ZnHg4Se2Te3 (I-4m2) by SG4 -> E_f -0.18 eV/atom
ZnAgSb (P63mc) by SevenNet-0 (machine-learned potential) (remark: doubtful: it relaxed to a cell whose proportions differ from the given one's by over 8%) -> E_f 0.04 eV/atom
ScZr2As (Cmcm) by LDA (remark: doubtful: it includes the strain energy of another functional's geometry) -> E_f -0.75 eV/atom
tetragonal Pb5Sn3O8 (I4mm) by LDA -> E_f -1.39 eV/atom
GdIG (Fe5Gd3O12) by r2SCAN -> E_f -2.43 eV/atom
Nb2Co2GaSb (I-42d) by LDA (remark: doubtful: it includes the strain energy of another functional's geometry) -> E_f -0.49 eV/atom
triclinic C10H6Br6N2O2 (P-1) by r2SCAN+D3(BJ) (remark: doubtful: it includes the strain energy of another functional's geometry) -> E_f -0.20 eV/atom
orthorhombic Au4Pd (Immm) by r2SCAN+rVV10 -> E_f -0.07 eV/atom